First-principles data

| formula | symmetry | system | theory | result |
|---|---|---|---|---|
| ordered AlSe0.5S0.5 | P-6m2 | S-site P (P_S), 1 in every 8 substituted | PET-OMat-S+D3(BJ) (machine-learned potential) | substitution energy 2.04 eV |
| Ti8Al4CN3 | P-3m1 | - | GGA-PBEsol | density of states within about 0.4 eV of the Fermi level 0.440 states/eV per atom |
| HfTa2Nb2C5 | Imm2 | - | PW91 | density of states within about 0.4 eV of the Fermi level 0.315 states/eV per atom |
| trigonal tellurium | P3_121 | I at a substitutional site (I_Te), 3.7% I substitution | r2SCAN+D3(BJ) | lattice constant a 4.467 Å; lattice constant c 6.049 Å; mean distance from the doped site to its 2 nearest neighbours 3.073 Å; change in volume per atom 1.856 % |